DFT-PBEsol predicts that CsCrSe2(11-20) (space group R-3m, #166) (7.7 Å film) has a magnetic moment per atom of 0.75 Bohr magnetons per atom.
DFT-PBEsol predicts that a (001)-cut slab of LaSn (about 13 Å thick, with Eu for the outermost La) has a magnetic moment per atom of 1.19 Bohr magnetons per atom.
DFT-PBEsol predicts that VPd2NiGe2(100) (space group P21/m, #11) (12.4 Å film) has an average nearest-neighbor distance of 2.477 Å, a film thickness measured between the outermost atomic centers of 10.22 Å and a closest atom–atom distance of 2.366 Å.
DFT-r2SCAN gives germanium replacing silicon in ZrCo3Si2 (space group P6/mmm, #191) (1 in 12) a cell length a of 4.973 Å, a c of 3.544 Å, a mean distance between the dopant and its 6 nearest neighbours of 2.319 Å and a volumetric strain based on volume per atom of 0.620 %.
DFT-HSE06 gives the (010) surface of HfZr2Rh2NiAl3 (space group Amm2) (6.1 Å film) a theoretical bandgap energy of 0.00 eV.
revTPSS predicts that Pb4SnS3Se2(010) (space group Imm2, #44) (11.9 Å film) (remark: doubtful: it includes the strain energy of another functional's geometry) has a surface formation energy of 0.15 J/m^2.
DFT-r2SCAN gives a neutral Mg-on-Sc antisite in MgScPd4Sn2 (space group R-3m) (32-atom cell) an average displacement of first-nearest-neighbor atoms away from the defect site of 0.002 Å and a largest atomic shift in the host crystal of 0.035 Å.
DFT (LDA) predicts that Sn3Ge8Si3 (space group Cm) has a N(E) within ~0.4 eV of E_F of 0.077 states/eV per atom.
DFT-PBEsol gives Ca substituting for Mg (4-fold site) in Mg3Nb6O11 (space group P-3m1) (1 in 6) a ΔE_sub of -0.44 eV.
DFT-HSE06 gives a (110)-cut slab of Sr2PdAg (about 13 Å thick, with Li for the outermost Ag) a vacuum work function of 2.60 eV.
HISS gives a (100) film of LaTi2Ga4 (about 14 Å thick (on the ordered crystal's own axes)) a N(E) within ~0.2 eV of E_F of 0.682 states/eV per atom.
DFT-HSE06 predicts that the neutral aluminum vacancy (next to 1 As and 3 Sb) in Al4P2AsSb (space group P3m1, #156) (72-atom cell) (remark: doubtful) has a total spin magnetic moment of the cell of 1 μB.
DFT-r2SCAN gives a neutral Ba vacancy (14-fold site) in Ba5Pt2In (space group Fmmm) (32-atom cell) a N(E) within ~0.4 eV of E_F of 0.681 states/eV per atom.
DFT-PBEsol gives Y substituting for Sr (site 1 of 2) in Sr3SbO6 (space group R-3) (1 in 12) a ΔE_sub of -4.46 eV.
PBEsol+DMFT predicts that a neutral Ta vacancy in TaFe4Au (space group F-43m) (24-atom cell) has a largest screened d-shell local moment in the paramagnetic phase of 1.750 μB and a largest instantaneous d-shell magnetic moment of 2.335 μB.
vdW-DF2 gives a freestanding sheet of Ta5S8 a vacuum work function of 6.10 eV.
DFT-r2SCAN gives Bi substituting for Sc in YScO2 (space group R-3m) (1 in 7) a cell length a of 3.528 Å, a c of 18.69 Å, a mean distance between the dopant and its 2 nearest neighbours of 2.387 Å and a volumetric strain based on volume per atom of 0.536 %.
vdW-DF2 gives iodine replacing selenium (site 1 of 2) in Zr6C2NSe3 (space group C2/m, #12) (1 in 9) a N(E) within ~0.4 eV of E_F of 0.422 states/eV per atom.
PET-OMat-S (machine-learned potential) gives PtNi2Cu3Al6 (space group I4mm, #107) a VRH shear modulus G of 42.36 GPa, an E_VRH of 115.5 GPa, a C11 of 227.3 GPa, a C12 of 63.48 GPa, a C13 of 128.0 GPa and a C33 of 174.1 GPa.
PBEsol+DMFT predicts that neutral yttrium on the nickel site in YNiP (space group P63/mmc, #194) (36-atom cell) has a largest screened d-shell local moment in the paramagnetic phase of 0.040 μB and a largest instantaneous d-shell magnetic moment of 0.992 μB.
DFT-PBEsol predicts that the neutral copper vacancy in Sc4Pt2AgCu (space group R-3m, #166) (32-atom cell, from the pure elements) has a defect formation energy of 0.64 eV.
DFT-r2SCAN gives Ta2Mo(11-20) (space group P-3m1, #164) (9.1 Å film) a surface formation energy of 2.69 J/m^2.
DFT-PBEsol predicts that phosphorus replacing sulfur (site 3 of 3) in Sc6GeS5 (space group C2/m, #12) (1 in 20) has a N(E) within ~0.4 eV of E_F of 0.423 states/eV per atom.
HSEsol gives Mg2La3Ag(101) (space group P4/mmm, #123) (11.0 Å film) a N(E) within ~0.2 eV of E_F of 0.795 states/eV per atom.